Calculated properties

bare Al(111), ordered monolayer of the alcohol C10H5F17O (R-OH → RO* + ½ H2, R = 1H,1H,2H,2H-perfluorodecyl), 2.9 molecules per nm², 1 per cell / optB88-vdW on rev-vdW-DF2 geometries (remark: not checked against measurements; noisy by about 0.05 eV) / work function of the unfunctionalized surface 4.20 eV